the study of doping limits (r²SCAN, against HSE06's band edges) predicts that CoSb3 [Im-3] has an n-type pinning energy below the CBM of -0.663 eV and a lowest Fermi level attainable by p-type doping, referenced to the VBM of -0.68 eV.
the study of doping limits (r²SCAN, against HSE06's band edges) predicts that Sc2SnO5 [C2/c] has an n-type pinning energy below the CBM of 1.57 eV and a lowest Fermi level attainable by p-type doping, referenced to the VBM of 2.17 eV.
the study of doping limits (r²SCAN, against HSE06's band edges) gives chalcopyrite silver aluminum sulfide an n-type pinning energy below the CBM of 1.13 eV, a lowest Fermi level attainable by p-type doping, referenced to the VBM of -0.04 eV and a max(n-type doping limit below CBM, p-type doping limit above VBM) of 1.13 eV.
the study of doping limits (r²SCAN, against HSE06's band edges) gives LaAs2P3 [P21/m] an n-type pinning energy below the CBM of -0.46 eV, a lowest Fermi level attainable by p-type doping, referenced to the VBM of -1.14 eV and a minimum of the electron and hole doping limits of -1.14 eV.
the study of doping limits (r²SCAN+rVV10, against HSE06's band edges) predicts that CsZnI3 [Cmc21] has an n-type pinning energy below the CBM of 1.40 eV.
the study of doping limits (r²SCAN, against HSE06's band edges) gives PbSi4Te4Se [R3m] an n-type pinning energy below the CBM of 0.92 eV and a lowest Fermi level attainable by p-type doping, referenced to the VBM of -0.26 eV.
the study of doping limits (r²SCAN+rVV10, against HSE06's band edges) predicts that LiGeSbTe3 [P3m1] has an n-type pinning energy below the CBM of 1.01 eV and a lowest Fermi level attainable by p-type doping, referenced to the VBM of 0.32 eV.
the study of doping limits (r²SCAN, against HSE06's band edges) predicts that bismuth platinate pyrochlore has an n-type pinning energy below the CBM of 0.69 eV and a lowest Fermi level attainable by p-type doping, referenced to the VBM of 0.99 eV.
the study of doping limits (r²SCAN, against HSE06's band edges) predicts that ordered MgSiAs0.5P1.5 [C2] has an n-type pinning energy below the CBM of -0.28 eV, a lowest Fermi level attainable by p-type doping, referenced to the VBM of 0.31 eV and a minimum of the electron and hole doping limits of -0.28 eV.
the study of doping limits (r²SCAN, against HSE06's band edges) gives barium borophosphate [P3221] an n-type pinning energy below the CBM of 2.38 eV and a lowest Fermi level attainable by p-type doping, referenced to the VBM of 0.89 eV.
the study of doping limits (r²SCAN, against HSE06's band edges) predicts that ordered K0.625Na0.375Ta0.375Nb0.625O3 [P1] has an n-type pinning energy below the CBM of -0.39 eV.
the study of doping limits (r²SCAN, against HSE06's band edges) gives Tm2MgTiO6 [P21/c] an n-type pinning energy below the CBM of 0.33 eV, a lowest Fermi level attainable by p-type doping, referenced to the VBM of 1.93 eV and a minimum of the electron and hole doping limits of 0.33 eV.
the study of doping limits (r²SCAN+rVV10, against HSE06's band edges) gives zinc-blende GeSi [F-43m] an n-type pinning energy below the CBM of -0.64 eV and a lowest Fermi level attainable by p-type doping, referenced to the VBM of -1.51 eV.
the study of doping limits (r²SCAN, against HSE06's band edges) gives inverse spinel zinc orthostannate [Imma] an n-type pinning energy below the CBM of -0.627 eV and a lowest Fermi level attainable by p-type doping, referenced to the VBM of 1.31 eV.
the study of doping limits (r²SCAN+rVV10, against HSE06's band edges) gives strontium bromide iodide [Pnma] an n-type pinning energy below the CBM of -0.36 eV.
the study of doping limits (r²SCAN, against HSE06's band edges) gives silver tellurite [P21/c] an n-type pinning energy below the CBM of 1.40 eV.